Calculated properties

the reaction MoH(cyclo[CCHCHCHCH])(CO)3* → MoH(CO)3* + cyclo[CCHCHCHCH]* on Mo(110)
functional: harmonic transition-state theory on r2SCAN+rVV10//rev-vdW-DF2
remark: the same calculation in rev-vdW-DF2 missed its lab check on barriers; the barrier may be far too high, as the path may not begin at the reactant's lowest pose
200 °C forward rate constant, log10(k/s⁻¹): 5.0
300 °C forward rate constant, log10(k/s⁻¹): 6.4
400 °C forward rate constant, log10(k/s⁻¹): 7.4
log10 of the reverse reaction rate per site in s⁻¹ at unit coverages and 300 °C: 1.1

elementary step CHCCHCCH* + O* → CHCCHCC* + OH* on Ru(0001)
functional: harmonic transition-state theory on r2SCAN+rVV10//rev-vdW-DF2
remark: the same calculation in rev-vdW-DF2 missed its lab check on barriers
200 °C forward rate constant per site at unit coverages, log10(k/s⁻¹): -6.0
300 °C forward rate constant per site at unit coverages, log10(k/s⁻¹): -2.6
400 °C forward rate constant per site at unit coverages, log10(k/s⁻¹): -0.2
log10 of the reverse reaction rate per site in s⁻¹ at unit coverages and 300 °C: 4.2

elementary step CH3OH* + * → CH2OH* + H* on Rh(211)
functional: harmonic transition-state theory on RPBE//rev-vdW-DF2
200 °C forward rate constant, log10(k/s⁻¹): 6.0
300 °C forward rate constant, log10(k/s⁻¹): 7.0
400 °C forward rate constant, log10(k/s⁻¹): 7.6
log10 of the reverse reaction rate per site in s⁻¹ at unit coverages and 300 °C: 5.4
log10 of the reactive sticking coefficient at 300 °C: -7.6